## a-GaZnO (Ga:Zn = 1:1), Zn atom (neighbours O at 1.86, 1.87 and 2.02 Å; nearest metal Zn at 2.79 Å; 1.94 Å from the defect) at an O vacancy (charge +1; the missing O was bonded to 1 Ga and 2 Zn; nearest metals Ga at 1.6 Å, Zn at 1.9 Å, Zn at 1.9 Å, Zn at 3.4 Å and Zn at 3.5 Å)
LAK on r²SCAN geometries results
remark: not checked against measurements; a learned potential made the glass; the isotropic part lacks core polarization; this form is never the stable one in HSE06
⁶⁷Zn isotropic hyperfine parameter A_iso: 29.2 MHz
⁶⁷Zn HFC tensor principal value of least magnitude: 21.2 MHz
⁶⁷Zn HFC tensor principal value of intermediate magnitude: 26.3 MHz
largest-magnitude principal value of the ⁶⁷Zn hyperfine tensor: 40.0 MHz